Computed values

LDA gives a neutral Sr vacancy in SrBiAsO5 in P-1 (32-atom cell) a net spin magnetization integrated over the cell of 0.000 μB and a largest local spin magnetic moment μ_spin of 0.000 μB. GGA-PBEsol gives a neutral P vacancy (VP) (site 7 of 8) in InGaP₂ in R3m, #160 (48-atom supercell) (remark: doubtful) a net spin magnetization integrated over the cell of 0.375 μB and a largest local spin magnetic moment μ_spin of 0.030 μB. GGA-PBEsol predicts that F replacing O (FO) (site 2 of 2) in sodium ferrite in Pc, #7 (1/16 substitution) has a net spin magnetization integrated over the cell of 1 μB and a largest local spin magnetic moment μ_spin of 3.365 μB. LDA predicts that P replacing Zn (PZn) in ilmenite-type zinc tin trioxide in R3̄, #148 (with 25% phosphorus) has a net spin magnetization integrated over the cell of 0.912 μB and a largest local spin magnetic moment μ_spin of 0.323 μB. PBEsol+SOC gives Ni substituting for Zn (site 1 of 2) in MgZnSe2 in Cm (under +0.8% of biaxial strain in the (10-10) plane ({211} on the underlying cubic axes), 1 in 8) a net spin magnetization integrated over the cell of 1.997 μB, a largest local spin magnetic moment μ_spin of 1.166 μB and a largest single-atom μ_orb (magnitude) of 0.146 μB. r2SCAN+D3(BJ) predicts that Cl replacing F (ClF) in NaLi₂MoF₆ in R3̄, #148 (1/24 substitution) has a net spin magnetization integrated over the cell of 12 μB and a largest local spin magnetic moment μ_spin of 1.976 μB. v2-sregTM gives As substituting for Se (site 1 of 4) in W2CrSe4Te2 in P3m1 (1 in 16) (remark: doubtful: the moment doesn't fit the electron count, so bands are partly filled on this k-mesh) a net spin magnetization integrated over the cell of 8.686 μB and a largest local spin magnetic moment μ_spin of 2.599 μB. GAM gives Pb substituting for Nb in Mg3Nb6O11 in P-3m1 (1 in 12) (remark: doubtful: the moment doesn't fit the electron count, so bands are partly filled on this k-mesh) a net spin magnetization integrated over the cell of 0.677 μB and a largest local spin magnetic moment μ_spin of 0.096 μB. GGA-PBEsol gives a neutral Te-on-Sb antisite in a sheet of SnBiSbTe4 (28-atom cell) (remark: doubtful: the moment doesn't fit the electron count, so bands are partly filled on this k-mesh) a net spin magnetization integrated over the cell of 0.546 μB and a largest local spin magnetic moment μ_spin of 0.148 μB. r2SCAN+D3(BJ) predicts that Te replacing I (TeI) (site 2 of 3) in Zr₂I₅Cl in Amm2, #38 (with 5% tellurium) (remark: doubtful) has a net spin magnetization integrated over the cell of 0.000 μB and a largest local spin magnetic moment μ_spin of 0.000 μB. GGA-PBEsol gives Cl replacing Se (ClSe) (site 1 of 5) in Hf₃ZrS₃Se₅ in P1, #1 (1/10 substitution) (remark: doubtful) a net spin magnetization integrated over the cell of 0.000 μB and a largest local spin magnetic moment μ_spin of 0.000 μB. r2SCAN+D3(BJ) predicts that B replacing Si (BSi) (site 3 of 4) in silicon(IV) oxide in P2₁/c, #14 (1/16 substitution) has a net spin magnetization integrated over the cell of 1 μB and a largest local spin magnetic moment μ_spin of 0.304 μB. v2-sregTM gives Se replacing S (SeS) (site 4 of 4) in MnSb₂S₄ in P1̄, #2 (1/16 substitution) (remark: not the ground state) a net spin magnetization integrated over the cell of 20 μB and a largest local spin magnetic moment μ_spin of 4.304 μB. r2SCAN+D3(BJ) predicts that a neutral interstitial H atom (Hᵢ) in Cs₅Nb₂S₄Br₉ in Immm, #71 (40-atom supercell) has a net spin magnetization integrated over the cell of 1 μB and a largest local spin magnetic moment μ_spin of 0.405 μB. BEEF-vdW predicts that a neutral Ra vacancy (VRa) in Ra₂MgF₆ in I4/mmm, #139 (45-atom supercell) has a net spin magnetization integrated over the cell of 2 μB and a largest local spin magnetic moment μ_spin of 0.251 μB. WC predicts that Zr replacing Mg (ZrMg) in chalcopyrite magnesium silicon diphosphide (1/10 substitution) has a net spin magnetization integrated over the cell of 1.926 μB and a largest local spin magnetic moment μ_spin of 0.976 μB. r²SCAN predicts that Mg replacing Tl (MgTl) in TlGaO₂ in Ima2, #46 (1/8 substitution) has a net spin magnetization integrated over the cell of 1 μB and a largest local spin magnetic moment μ_spin of 0.090 μB. r2SCAN+D4 predicts that Ag replacing Cu (AgCu) in HCuOF in P2₁/c, #14 (1/8 substitution) has a net spin magnetization integrated over the cell of 0.000 μB and a largest local spin magnetic moment μ_spin of 0.721 μB. HSE predicts that Ta substituting for Mo (site 3 of 3) in TiMo3S7Te in P3m1 (1 in 9) (remark: doubtful: the cells may be in different spin or electronic states, so their differences needn't come from the stated change) has a net spin magnetization integrated over the cell of 1.891 μB and a largest local spin magnetic moment μ_spin of 0.482 μB. GGA-PBEsol predicts that Pt substituting for Li in Li2GeF6 in P42/mnm (1 in 8) has a net spin magnetization integrated over the cell of 1 μB and a largest local spin magnetic moment μ_spin of 0.677 μB. r²SCAN predicts that As substituting for Si in SiN2 in Pa-3 (1 in 8) has a net spin magnetization integrated over the cell of 0.984 μB and a largest local spin magnetic moment μ_spin of 0.212 μB. r2SCAN+D3(BJ) predicts that Nb replacing W (NbW) (next to 6 Se) in W₃MoS₂Se₆ in Cm, #8 (1/6 substitution) (remark: doubtful) has a net spin magnetization integrated over the cell of 0.161 μB and a largest local spin magnetic moment μ_spin of 0.055 μB. vdW-DF predicts that Cd replacing Al (Cd_Al) in aluminium orthovanadate in F4̄3m, #216 (1/8 substitution) has a net spin magnetization integrated over the cell of 1 μB and a largest local spin magnetic moment μ_spin of 0.093 μB. rMGGAC gives Pb replacing Ag (PbAg) (site 1 of 3) in Ag₆TaNbTe₈ in P4̄m2, #115 (1/12 substitution) a net spin magnetization integrated over the cell of 0.996 μB and a largest local spin magnetic moment μ_spin of 0.491 μB.